When the (100) surface of Hf2RuAu6 (C2/m) (12.0 Å film) is calculated with HSE06 (remark: doubtful: it includes the strain energy of another functional's geometry), the surface energy is 1.32 J/m2.
We ran MS-B86bl on the (110) surface of Mg2RhAu (P4/mmm) (13.7 Å film) (remark: doubtful: it includes the strain energy of another functional's geometry) and found that its surface energy is 1.27 J/m2.
We ran MACE-MPA-0 (machine-learned potential) on the tetragonal BaAu₂GaAl (100) surface (P4/nmm, No. 129) (film 6.9 angstroms in thickness) and found that its surface energy is 0.62 J/m2.
When the (010) surface of Ni5Ge (Cmmm) (20.7 Å film) is calculated with HISS (remark: doubtful: it includes the strain energy of another functional's geometry), the surface energy is 1.20 J/m2.
We ran PBEsol on the (100) surface of PdNiP (P4/nmm) (10.7 Å film) and found that its surface energy is 1.03 J/m2.
When the hexagonal Nb₄AlC₂As (112̄0) surface (P6̄m2, No. 187) (film 4.8 angstroms in thickness) is calculated with r2SCAN+D3(BJ), the surface energy is 2.74 J/m2.
When the tetragonal Y₂Pt₂Sn (100) surface (P4/mbm, No. 127) (film 7.6 angstroms in thickness) is calculated with PBEsol, the surface energy is 1.53 J/m2.
We ran r2SCAN+rVV10 on the (100) surface of Cs2CuMnCl6 (I4/mmm) (10.8 Å film) (remark: doubtful: it includes the strain energy of another functional's geometry) and found that its surface energy is 0.30 J/m2.
When the tetragonal Mg₄RhNi (110) surface (P4/mmm, No. 123) (film 6.6 angstroms in thickness) is calculated with HSE06 (remark: doubtful: it includes the strain energy of another functional's geometry), the surface energy is 1.27 J/m2.
We ran MACE-MPA-0 (machine-learned potential) on the orthorhombic MnFe₅Co₂ (010) surface (Cmm2, No. 35) (film 3.9 angstroms in thickness) and found that its surface energy is 2.25 J/m2.
We ran PBEsol on the orthorhombic Sr₂PtH₆ (110) surface (Cmce, No. 64) (film 7.7 angstroms in thickness) and found that its surface energy is 0.68 J/m2.
When the tetragonal Ta₈Pd (100) surface (I4/mmm, No. 139) (film 14.4 angstroms in thickness) is calculated with EAM (force field), the surface energy is 2.54 J/m2.
When the AlB2-type MgB₂ (101̄1) surface (film 6.3 angstroms in thickness) is calculated with r²SCAN, the surface energy is 2.04 J/m2.
We ran optPBE-vdW on the tetragonal ordered Mg₀.₄Cd₀.₆Se₀.₄Te₀.₆ (100) surface (I4̄m2, No. 119) (film 4.5 angstroms in thickness) (remark: doubtful: it includes the strain energy of another functional's geometry) and found that its surface energy is 0.35 J/m2.
When the tetragonal LaYAuZn (110) surface (P4mm, No. 99) (film 7.7 angstroms in thickness) is calculated with r²SCAN, the surface energy is 0.97 J/m2.
We ran r²SCAN on the tetragonal ordered Mg₀.₅Zn₀.₅Se (110) surface (I4̄2d, No. 122) (film 6.2 angstroms in thickness) and found that its surface energy is 0.51 J/m2.
We ran r²SCAN on the (001) surface of Fe3Co2Ni7 (C2) (6.0 Å film) (remark: doubtful: it includes the strain energy of another functional's geometry) and found that its surface energy is 2.37 J/m2.
We ran HSE06 on the (100) surface of PtTe5 (P2/m) (20.4 Å film) (remark: doubtful: it includes the strain energy of another functional's geometry) and found that its surface energy is 0.25 J/m2.
When the (001) surface of LaIr4Ge6 (I-42m) (13.4 Å film) is calculated with PET-OMat-S (machine-learned potential), the surface energy is 1.04 J/m2.
When the (110) surface of SrHfPd2 (P4/mmm) (7.2 Å film) is calculated with MACE-MPA-0 (machine-learned potential), the surface energy is 0.76 J/m2.
We ran PBEsol on the (100) surface of NaAcPb2S4 (I4/mmm) (11.8 Å film) and found that its surface energy is 0.34 J/m2.
We ran vdW-DF2 on the monoclinic K₂VBr₆ (110) surface (C2/m, No. 12) (film 11.7 angstroms in thickness) and found that its surface energy is 0.18 J/m2.
We ran HSE06 on the (10-10) surface of Au2In6Sn (P-3m1) (16.1 Å film) (remark: doubtful: it includes the strain energy of another functional's geometry) and found that its surface energy is 0.59 J/m2.
When the tetragonal EuRhSi₃ (100) surface (I4mm, No. 107) (film 4.2 angstroms in thickness) is calculated with HSE06 (remark: doubtful: it includes the strain energy of another functional's geometry), the surface energy is 1.21 J/m2.
We ran r2SCAN+SOC on the tetragonal Cu₂PSe₄ (101) surface (I4̄2m, No. 121) (film 9.7 angstroms in thickness) (remark: doubtful: it includes the strain energy of another functional's geometry) and found that its surface energy is 0.26 J/m2.
We ran LDA on the tetragonal TaRh (101) surface (P4/mmm, No. 123) (film 13.7 angstroms in thickness) (remark: doubtful: it includes the strain energy of another functional's geometry) and found that its surface energy is 2.81 J/m2.
We ran PBEsol on the trigonal CoAl₅ (101̄0) surface (P3̄m1, No. 164) (film 4.9 angstroms in thickness) and found that its surface energy is 1.23 J/m2.
When the rhombohedral Sc₄Ir₂Si (101̄1) surface (R3̄m, No. 166) (film 15.4 angstroms in thickness) is calculated with r²SCAN, the surface energy is 1.71 J/m2.
We ran PET-MAD-S 1.6 (machine-learned potential) on the hexagonal Cs₂AgAuTe₂ (112̄0) surface (P6̄m2, No. 187) (film 9.5 angstroms in thickness) and found that its surface energy is 0.22 J/m2.
When the hexagonal MgAl₂B₆ (101̄0) surface (P6/mmm, No. 191) (film 18.2 angstroms in thickness) is calculated with SevenNet-l3i5 (machine-learned potential), the surface energy is 2.32 J/m2.
We ran MACE-MPA-0 (machine-learned potential) on the (010) surface of Pb5S3Te2 (R-3m) (4.3 Å film) and found that its surface energy is 0.14 J/m2.
When the orthorhombic Ta₅Pt (010) surface (Cmmm, No. 65) (film 20.2 angstroms in thickness) is calculated with EAM (force field), the surface energy is 2.09 J/m2.